DFT results

compound  case  theory  remark  result
C on O's site with added H near the interface of amorphous Al2O3 on β-Ga2O3(-201)  0.8 Å into the β-Ga2O3 from interface 1  r²SCAN  one site in one model; the passivant doesn't stay bonded at the defect; the same calculation in HSE06 missed its lab check  ε(+1/-1) above the β-Ga<sub>2</sub>O<sub>3</sub> valence band maximum 1.83 eV
the reaction IrCp(CO)2* → Ir(CO)2* + (Cp)* on Ir(211) precovered with 7.7 O per nm²  1.82 nm² cell  harmonic transition-state theory on optB88-vdW//rev-vdW-DF2  the same calculation in rev-vdW-DF2 missed its lab check on clean surfaces' barriers; the barrier may be too high, as the path starts above the reactants' lowest state; no saddle was found on the path; may be too fast, as any rise to the separated fragments isn't counted  log₁₀ of the reaction probability per gas-surface collision at 300 °C, without blocking by the layer 0.0
rock-salt BaO supercell with 1 of its 16 Ba atoms replaced by Ca  stress-free, space group R3m, pseudocubic axes a ≤ b ≤ c  PBEsol on r²SCAN+rVV10 geometries  not checked against measurements  site-averaged aa component of the Ba Born effective charge tensor 2.76 e; average Born effective charge of Ba along the b axis 2.76 e; average Born effective charge of Ba along the c axis 2.76 e; site-averaged aa component of the Ca Born effective charge tensor 2.34 e; average Born effective charge of Ca along the b axis 2.34 e; average Born effective charge of Ca along the c axis 2.34 e
the reaction SiHCH3* → SiCH3* + H* on Si-terminated HfSi(210) (axes b < c < a)  -  harmonic transition-state theory on r²SCAN+rVV10//rev-vdW-DF2  the same calculation in rev-vdW-DF2 missed its lab check on barriers  base-10 logarithm of the forward reaction rate constant in s⁻¹ at 200 °C 7.9; base-10 logarithm of the forward reaction rate constant in s⁻¹ at 300 °C 8.9; base-10 logarithm of the forward reaction rate constant in s⁻¹ at 400 °C 9.6; log10 of the reverse rate coefficient in s⁻¹ per surface site at 300 °C, for unit coverages of the reacting species 12.6